Computed values

Q: What does r2SCAN give for Cl bound to the C vacancy in Mo2C (Pbcn, orthorhombic) (Cl next to 6 Mo)?
A: The vibrational energy ħω of Cl in the fixed host (lowest of three modes) is 35 meV, the vibrational energy ħω of Cl in the fixed host (middle of three modes) is 45 meV and the vibrational energy ħω of Cl in the fixed host (highest of three modes) is 47 meV.